When the prereaction complex for gas-phase formation of Rh(PH2)F5 and HF from RhF6 and PH3 by protonolysis (quartet) is calculated with ωB97X-D3(BJ), the Rh-F bond length (bond that breaks during the reaction) is 1.99 Å, the Rh–F Mayer BO (bond cleaved in the reaction) is 0.43, the H-P bond length (bond that breaks during the reaction) is 1.40 Å, the H–P Mayer BO (bond cleaved in the reaction) is 0.94, the Rh–P separation for the bond created by the reaction is 3.42 Å and the Mayer bond order of the new Rh–P bond made by the reaction is 0.00.